DFT results

compound & system & functional & remark & result \\
\hline
a C dangling bond (backed by three Si) with added O near the interface of SiO2 on the polar faces of 4H-SiC & 1.0 Å into the 4H-SiC from interface 2, the C face, (000-1), of 4H-SiC against SiO2 & HSE06 & one site in one model & net spin magnetic moment in charge state +1 2 Bohr magnetons; shortest bond distance from the O atom, to a neighbouring C, charge state +1 1.249 Å; intrinsic atomic orbital charge, O atom, q = +1 -0.22 e; largest Hirshfeld atomic magnetic moment, on O, in charge state +1 0.75 Bohr magnetons \\
oxygen-vacancy–fluorine complex near the interface of an amorphous HfO2 film on amorphous SiO2 & at a depth of 0.8 Å in amorphous SiO2 from interface 1 & HSE06 & one site in one model & net spin magnetic moment in charge state +1 0.00 Bohr magnetons; shortest bond distance from the F atom, to a neighbouring Si, charge state +1 1.619 Å; intrinsic atomic orbital charge, F atom, q = +1 -0.50 e \\
interstitial O near the interface of orthorhombic Hf0.5Zr0.5O2(100) on amorphous SiO2 & 1.2 Å into the amorphous SiO2 from interface 1, bonded to 1 O + 1 Si at charge +2, bonded to 1 Hf + 1 Si at charge -2 & HSE06 & one site in one model; the defect moves or rebonds away from this site & net spin magnetic moment in charge state +2 0.00 Bohr magnetons; nearest-neighbour distance of the O atom (O–O), q = +2 1.429 Å; intrinsic atomic orbital charge, O atom, q = +2 -0.45 e \\
silicon vacancy near the interface of HfO2/SiO2 on the (110) surface of Si & 2.7 Å into the Si from interface 4, the lower (110) face of Si against SiO2, at a site bonded to 4 Si & HSE06 & one site in one model & net spin magnetic moment in charge state -1 1 Bohr magnetons; R_min(Si-Si) across the vacancy (charge -1) 2.58 Å; largest Hirshfeld atomic magnetic moment, on Si, in charge state -1 0.41 Bohr magnetons \\
O vacancy with added F near the interface of SiO2 on Si0.75Ge0.25(001) strained to Si & at a depth of 5.6 Å in amorphous SiO2 from interface 1 & HSE06 & one site in one model & net spin magnetic moment in charge state +1 0.00 Bohr magnetons; shortest bond distance from the F atom, to a neighbouring Si, charge state +1 1.764 Å; intrinsic atomic orbital charge, F atom, q = +1 -0.46 e \\
Si vacancy with added H near the interface of pseudomorphic Si0.75Ge0.25 on Si(001) & 3.4 Å from interface 1 on the Si0.75Ge0.25 side & HSE06 & one site in one model & net spin magnetic moment in charge state 0 1 Bohr magnetons; shortest bond distance from the H atom, to a neighbouring Si, charge state 0 1.491 Å; intrinsic atomic orbital charge, H atom, q = 0 -0.09 e; largest Hirshfeld atomic magnetic moment, on Si, in charge state 0 0.46 Bohr magnetons \\
interstitial Si near the interface of Si4O5N2 on Si(001) & 1.6 Å into Si, measured from interface 1, 5 Si bonds (q = +2), 4 Si bonds (q = -1) & HSE06 & one site in one model; the defect moves or rebonds away from this site & net spin magnetic moment in charge state -1 1 Bohr magnetons; nearest-neighbour distance of the Si atom (Si–Si), q = -1 2.298 Å; intrinsic atomic orbital charge, Si atom, q = -1 -0.04 e; largest Hirshfeld atomic magnetic moment, on Si, in charge state -1 0.20 Bohr magnetons \\
germanium vacancy (V_Ge) in the vicinity of the Ge(001)-GeO2 interface & 7.9 Å into Ge from interface 1, 4-fold Ge-coordinated site & HSE06 & one site in one model & net spin magnetic moment in charge state +1 1 Bohr magnetons; R_min(Ge-Ge) across the vacancy (charge +1) 3.21 Å; largest Hirshfeld atomic magnetic moment, on Ge, in charge state +1 0.35 Bohr magnetons \\
nitrogen vacancy near the a-Al2O3/a-Si3N4 interface & layer: amorphous Si3N4, distance from interface 2: 1.8 Å, bonded atoms: 3 Si & HSE06 & one site in one model & net spin magnetic moment in charge state +2 1 Bohr magnetons; R_min(Si-Si) across the vacancy (charge +2) 3.16 Å; largest Hirshfeld atomic magnetic moment, on Si, in charge state +2 0.45 Bohr magnetons \\
P replacing one Si atom near the interface of the HfO2/Si(001) stack after H addition & in the silicon, 3.1 Å away from interface 1 with HfO2, top (001) face & HSE06 & one site in one model; its depth differs with its charge & net spin magnetic moment in charge state 0 0.00 Bohr magnetons \\
O vacancy with added H near the interface of SiO2 on the polar faces of Al0.25Ga0.75N & 1.0 Å into amorphous SiO2 from interface 1 (metal-polar Al0.25Ga0.75N(0001)/SiO2) & HSE06 & one site in one model & net spin magnetic moment in charge state +1 0.00 Bohr magnetons; shortest bond distance from the H atom, to a neighbouring Si, charge state +1 1.563 Å; intrinsic atomic orbital charge, H atom, q = +1 -0.22 e \\
nitrogen vacancy near the Si2N2O/Si(001) interface & layer: amorphous Si2N2O, distance from interface 1: 2.4 Å, bonded atoms: 3 Si & HSE06 & one site in one model & net spin magnetic moment in charge state -1 0.00 Bohr magnetons; R_min(Si-Si) across the vacancy (charge -1) 2.33 Å \\
free-standing hexagonal BN monolayer with one B atom replaced by Zr & - & HSE06 & such sites, shapes and spins missed their lab check & N_↑ − N_↓ (q = +1) 0.0 Bohr magnetons; d(Zr–N) to the nearest neighbour at q = +1 1.94 Å; Zr Bader charge, charge state +1 2.26 e; N_↑ − N_↓ (q = 0) 1 Bohr magnetons; d(Zr–N) to the nearest neighbour at q = 0 1.99 Å; Zr Bader charge, charge state 0 1.73 e \\
one Si atom on unsupported pristine monolayer WS2 in the 1H phase & at the landing position & rev-vdW-DF2 on r2SCAN+rVV10 geometries & - & total spin moment Ms 2 Bohr magnetons \\
La atom dissolved interstitially in amorphous MgAl2O4 & charge state +1, ground-state site in each structural model, averaged over models & r2SCAN & a learned potential made the glass; charge or spin leaves the guest in some cells & total magnetization 0.0 Bohr magnetons \\
interface-adjacent O vacancy for o-HfO2(100) on a-Al2O3 & mixed Al/Hf coordination (2 Al, 2 Hf), 0.1 Å inside a-Al2O3 from interface 2 & HSE06 & one site in one model & net spin magnetic moment in charge state 0 0.00 Bohr magnetons; shortest distance between neighbouring atoms across the vacancy, Al-Hf, charge state 0 2.93 Å \\
V_Ga close to the coherent Al0.25Ga0.75N/GaN(0001) heterointerface, Al0.25Ga0.75N strained to GaN & 1.6-Å depth in GaN relative to interface 2, (000-1) (N-polar) GaN face adjoining Al0.25Ga0.75N, bonded to 4 N atoms & HSE06 & one site in one model & net spin magnetic moment in charge state 0 3 Bohr magnetons; R_min(N-N) across the vacancy (charge 0) 3.48 Å; largest Hirshfeld atomic magnetic moment, on N, in charge state 0 0.63 Bohr magnetons \\
interstitial H near the interfaces of the ZrO2/SiO2 stack on Si(001) & 2.4 Angstrom into the amorphous ZrO2 layer from interface 2, the first SiO2–ZrO2 interface, bonded to 1 O at charge +1, to 2 Zr at charge -1 & HSE06 & one site in one model; the H stays a proton, with its electrons on the stack's own atoms & net spin magnetic moment in charge state 0 1 Bohr magnetons; shortest bond distance from the H atom, to a neighbouring O, charge state 0 0.961 Å; intrinsic atomic orbital charge, H atom, q = 0 0.39 e; largest Hirshfeld atomic magnetic moment, on Zr, in charge state 0 0.38 Bohr magnetons \\
N-on-O substitutional defect near the amorphous HfO2/amorphous InGaZn4O7 heterointerface & mixed Hf/Zn coordination (3 Hf, 1 Zn), 2.8 Å inside a-HfO2 from interface 2 & HSE06 & one site in one model & net spin magnetic moment in charge state 0 1 Bohr magnetons; shortest bond distance from the N atom, to a neighbouring Zn, charge state 0 1.915 Å; intrinsic atomic orbital charge, N atom, q = 0 -0.92 e; largest Hirshfeld atomic magnetic moment, on N, in charge state 0 0.54 Bohr magnetons \\
one P atom on free-standing monolayer h-BN with a four-atom hole (one N and its three neighbours) whose 6 rim atoms are replaced by O & at the landing position & RPBE-D3(0) on r2SCAN+rVV10 geometries & - & total spin moment Ms 3 Bohr magnetons \\
near-interface V_O, monoclinic ZrO2(001) on amorphous SiO2 & site bonded to 2 Zr atoms, 0.8 Å on the monoclinic ZrO2 side of interface 2 & HSE06 & one site in one model & net spin magnetic moment in charge state +2 0.00 Bohr magnetons; R_min(Zr-Zr) across the vacancy (charge +2) 4.18 Å \\
Sn-on-Zn substitutional defect near the amorphous Al2O3/amorphous InGaZn4O7 heterointerface & layer: amorphous InGaZn4O7, distance from interface 2: 2.7 Å, bonded atoms: 4 O & HSE06 & one site in one model & net spin magnetic moment in charge state +1 1 Bohr magnetons; shortest bond distance from the Sn atom, to a neighbouring O, charge state +1 1.980 Å; intrinsic atomic orbital charge, Sn atom, q = +1 1.23 e; largest Hirshfeld atomic magnetic moment, on Sn, in charge state +1 0.26 Bohr magnetons \\
N vacancy with added H near the interface of Si3N4 on the polar faces of Al0.25Ga0.75N & 1.2 Å into amorphous Si3N4 from interface 1 (metal-polar Al0.25Ga0.75N(0001)/Si3N4) & HSE06 & one site in one model & net spin magnetic moment in charge state 0 0.00 Bohr magnetons; shortest bond distance from the H atom, to a neighbouring Si, charge state 0 1.459 Å; intrinsic atomic orbital charge, H atom, q = 0 -0.16 e \\
oxygen-vacancy–sulfur complex near the interface of an amorphous La2O3 film on amorphous SiO2 & at a depth of 1.8 Å in amorphous La2O3 from interface 1 & HSE06 & one site in one model; the defect moves or rebonds away from this site; its depth differs with its charge & net spin magnetic moment in charge state +5 1 Bohr magnetons; shortest bond distance from the S atom, to a neighbouring O, charge state +5 1.506 Å; intrinsic atomic orbital charge, S atom, q = +5 1.71 e; largest Hirshfeld atomic magnetic moment, on La, in charge state +5 0.20 Bohr magnetons \\
silicon vacancy near the interface of Hf0.5Zr0.5O2/SiO2 on the (001) surface of Si & on the Si side, 1.7 Å from interface 1 (SiO2 on the top (001) face of Si), site with 4 Si nearest neighbors & HSE06 & one site in one model & net spin magnetic moment in charge state 0 0.00 Bohr magnetons; R_min(Si-Si) across the vacancy (charge 0) 2.70 Å \\
germanium vacancy (V_Ge) in the vicinity of the Ge(001)-HfO2 interface & on the Ge side, 7.5 Å from interface 1 (HfO2 on the top (001) face of Ge), site with 4 Ge nearest neighbors & HSE06 & one site in one model & net spin magnetic moment in charge state -1 1 Bohr magnetons; R_min(Ge-Ge) across the vacancy (charge -1) 3.12 Å; largest Hirshfeld atomic magnetic moment, on Ge, in charge state -1 0.31 Bohr magnetons \\
niobium atom replacing tin in a free-standing 1T-SnS2 monolayer & - & HSE06 & such sites, shapes and spins missed their lab check & N_↑ − N_↓ (q = -1) 2 Bohr magnetons; d(Nb–S) to the nearest neighbour at q = -1 2.52 Å; Nb Bader charge, charge state -1 1.84 e \\
regular Si atom (as a self-trapping site) near the interface of SiO2 on Si3N4 & layer: amorphous Si3N4, distance from interface 1: 2.4 Å, bonded atoms: 4 N & HSE06 & one site in one model & net spin magnetic moment in charge state -2 0.00 Bohr magnetons \\
one Ar atom on unsupported pristine monolayer WSe2 in the 1H phase & permeation TS & r2SCAN+rVV10 & bonds of the sheet break open; new bonds form within the sheet & total spin moment Ms 2 Bohr magnetons \\
Al adatom on free-standing monolayer SnO & - & HSE06 & the same atoms are lower as another defect; such sites, shapes and spins missed their lab check & N_↑ − N_↓ (q = +2) 1 Bohr magnetons; d(Al–O) to the nearest neighbour at q = +2 1.76 Å; perpendicular height of the Al atom above the sheet's outermost atomic plane for q = +2 1.40 Å; Al Bader charge, charge state +2 1.36 e; N_↑ − N_↓ (q = +1) 0.0 Bohr magnetons; d(Al–O) to the nearest neighbour at q = +1 1.78 Å \\
O monovacancy next to 2 Al substituted for 2 Hf near the interface of amorphous InGaZnO4 capped with amorphous HfO2 & at a depth of 0.0 Å in amorphous HfO2 from interface 1 & HSE06 & one site in one model; the defect moves or rebonds away from this site & net spin magnetic moment in charge state +2 0.00 Bohr magnetons \\
interstitial C near the interface of Al2O3 on 4H-SiC(0001) & 1.0 Å into the amorphous Al2O3 from interface 1, the Si face, (0001), of 4H-SiC against Al2O3, bonded to 1 O + 1 Si at charge +2, bonded to 1 Al + 1 H + 1 O + 1 Si at charge -2 & HSE06 & one site in one model & net spin magnetic moment in charge state +1 1 Bohr magnetons; shortest bond distance from the C atom, to a neighbouring O, charge state +1 1.169 Å; intrinsic atomic orbital charge, C atom, q = +1 0.05 e; largest Hirshfeld atomic magnetic moment, on C, in charge state +1 0.35 Bohr magnetons \\